[r2SCAN] VMo5Rh6 (Immm): R at λ = 450 nm = 67 %, R at λ = 550 nm = 66 %, R at λ = 633 nm = 67 %, R at λ = 650 nm = 67 %